Simulation summary

r2SCAN+SOC run on Ga2Al3P2Sb3 (space group R3m, rhombohedral) finished: formation enthalpy = -0.3 eV atom⁻¹
SCAN run on ScRhZn2Cd2 (space group Imm2, orthorhombic) (remark: doubtful: it includes the strain energy of another functional's geometry) finished: formation enthalpy = -0.3 eV atom⁻¹